Simulation summary

SrMgPtAg in R3m was studied in r2SCAN meta-GGA, where its real part of the dielectric function at 633 nm equals -8.6 and its ε<sub>2</sub> at 633 nm equals 9.8.
HfTiSbAs in P6<sub>3</sub>mc was studied in r2SCAN meta-GGA, where its real part of the dielectric function at 633 nm equals 4.8 and its ε<sub>2</sub> at 633 nm equals 17.
Within r2SCAN meta-GGA, Sc<sub>2</sub>Ni<sub>2</sub>Sn in P4/mbm is found to have a real part of the dielectric function at 633 nm of -1.1 and an ε<sub>2</sub> at 633 nm of 21.
Within r2SCAN meta-GGA, Sc<sub>2</sub>NiPd in P4/mmm is found to have a real part of the dielectric function at 633 nm of -2.5 and an ε<sub>2</sub> at 633 nm of 7.6.
Within r2SCAN meta-GGA, Y<sub>3</sub>RhPt<sub>2</sub>In<sub>2</sub>Sn in Amm2 is found to have a real part of the dielectric function at 633 nm of 8.3 and an ε<sub>2</sub> at 633 nm of 18.
Within r2SCAN meta-GGA, Ta<sub>3</sub>V<sub>3</sub>Ir<sub>2</sub> in Pmm2 is found to have a real part of the dielectric function at 633 nm of -2.6 and an ε<sub>2</sub> at 633 nm of 42.
Within r2SCAN meta-GGA, Ag<sub>2</sub>AuZn<sub>4</sub> in Cmmm is found to have a real part of the dielectric function at 633 nm of -19 and an ε<sub>2</sub> at 633 nm of 12.
TaSbSe4 in C2/m was studied in r2SCAN+rVV10, where its real part of the dielectric function at 633 nm equals 2.9 and its ε<sub>2</sub> at 633 nm equals 8.3.
Within r2SCAN meta-GGA, TiW<sub>7</sub> in Im-3m is found to have a real part of the dielectric function at 633 nm of -3.3 and an ε<sub>2</sub> at 633 nm of 26.
Within r2SCAN meta-GGA, MgTaN<sub>2</sub> in P4/mmm is found to have a real part of the dielectric function at 633 nm of -4.8 and an ε<sub>2</sub> at 633 nm of 0.82.
Within r2SCAN meta-GGA, Ca2Pt4SnSi3 in P-4m2 is found to have a real part of the dielectric function at 633 nm of -10 and an ε<sub>2</sub> at 633 nm of 16.
Within r2SCAN meta-GGA, Y<sub>6</sub>GeAs<sub>3</sub>S<sub>2</sub> in C2/m is found to have a real part of the dielectric function at 633 nm of 6.0 and an ε<sub>2</sub> at 633 nm of 6.9.